First-principles data

- GeSi4C4Sn in I-4, tetragonal: r2SCAN+D3(BJ) formation energy per atom 0.10 eV atom⁻¹